Crystal & Symmetry & Case & Functional & Result \\
\hline
Nb$_2$TiVO$_8$ & #8 & -2.4% biaxial strain parallel to (001), zero out-of-plane strain & DFT-PBEsol & ⟨d$_{NN}$⟩ 1.868 Å; shortest V–neighbor distance in the first coordination shell 1.826 Å; distance from V to its farthest first-shell neighbor 2.172 Å \\
Pt$_7$Au & #225 & in the Pt$_7$Cu lattice & DFT-PBE & ⟨d$_{NN}$⟩ 2.778 Å; ⟨d⟩ from the Au site to its 12 NNs 2.778 Å \\